First-principles data

N12 run on Sr2Pt4Al3Si (C222), neutral Si interstitial, 30-atom cell finished: density of states within about 0.4 eV of the Fermi level = 0.450 states/eV per atom
HSE06 run on V6PtAl (Pm-3) finished: density of states within about 0.4 eV of the Fermi level = 0.705 states/eV per atom
vdW-DF run on Ca4Ir intermetallic (I41/amd) finished: density of states within about 0.4 eV of the Fermi level = 0.577 states/eV per atom
LDA run on V12Ge3As (Fm-3) finished: density of states within about 0.4 eV of the Fermi level = 1.241 states/eV per atom
HSE06 run on Y4RhAl intermetallic (F-43m), substitutional gold on the rhodium site, 1/4 substitution finished: density of states within about 0.4 eV of the Fermi level = 0.653 states/eV per atom
r²SCAN run on Ti4RuCoCu2 intermetallic (P4mm), neutral antisite cobalt on the titanium sublattice (next to 1 Co, 5 Cu and 8 Ti), periodic cell with 32 atoms finished: density of states within about 0.4 eV of the Fermi level = 0.814 states/eV per atom, spin polarisation near the Fermi level = -5.00 %, net spin moment of the cell = 6.572 μB, largest spin moment on one atom = 1.884 μB
r²SCAN run on Cu2O3 (Cmmm), Zn substituting for Cu (site 2 of 3), 1 in 12 finished: density of states within about 0.4 eV of the Fermi level = 0.403 states/eV per atom, spin polarisation near the Fermi level = -15.80 %, net spin moment of the cell = 6.718 μB, largest spin moment on one atom = 0.648 μB
GAM run on TaRu3 intermetallic (Pm-3m) finished: density of states within about 0.4 eV of the Fermi level = 1.202 states/eV per atom